PBE0-D3(BJ)/SMD//B3LYP-D4 predicts that neutral-water hydrolysis of the B-O bond of [BF3-OSiH3]⁻ (borosilicate-glass cluster) (3 further explicit waters, in pure water, direct path with no adduct) (remark: this method missed its lab check) has a G_rel of the reactant complex (RC) at 25 °C, with the infinitely separated reactants set to zero of 14.1 kJ/mol, a Gibbs energy of the transition state relative to the separated reactants (B-O forms and B-O breaks, 25 °C) of 161.5 kJ/mol and a ΔG_PC relative to isolated reactants (T = 25 °C) of 22.0 kJ/mol. r²SCAN+rVV10 gives an I atom (bonded to Ta; one of 5 alike) of intact adsorbed TaI5 on α-cristobalite SiO2(101) with 4.9 single silanols per nm² (coverage 0.61 per nm²) a d(I–Ta) of 2.68 Å and a height relative to the topmost heavy atom of the surface before adsorption of 1.5 Å.